Calculated properties

At the HSE06 + SOC level, electrons in Ca5 Ge1 Se6 [No. 12] shows a maximum PF/τ at 300 K of 11 ×10¹⁰ W/(m K² s), a maximum PF/τ at 600 K of 30 ×10¹⁰ W/(m K² s) and a maximum PF/τ at 900 K of 50 ×10¹⁰ W/(m K² s).

According to r2SCAN+rVV10 and r2SCAN, In1 Se2 Y1 [No. 160] (remark: signs depend on the cell's orientation) has a piezoelectric tensor component e15 of 0.24 C/m2, a piezoelectric tensor component e22 of -0.25 C/m2, a piezoelectric tensor component e31 of 0.69 C/m2 and a piezoelectric tensor component e33 of 0.51 C/m2.